First-principles data

## HgGeSe (space group P21/m, #11)
r2SCAN with spin-orbit coupling results
r2SCAN+SOC band gap: 0.00 eV

## LaHfRh (space group Pnma)
r2SCAN with spin-orbit coupling results
r2SCAN+SOC band gap: 0.00 eV